{"formula": "amorphous InGaZnO4 of low density (5.24 g/cm³)", "case": "Ga atom (bonded to 4 O; 2.94 Å from the defect) at interstitial H (charge -1; as H on metal; nearest metals Ga at 1.6 Å, In at 2.0 Å, Ga at 2.9 Å, Ga at 3.1 Å and Ga at 3.1 Å)", "xc": "LAK on r2SCAN geometries", "remark": "such values missed their lab check; a learned potential made the glass; usually not the lowest form at this charge", "quadrupole coupling C_Q of ⁷¹Ga [MHz]": -20.2}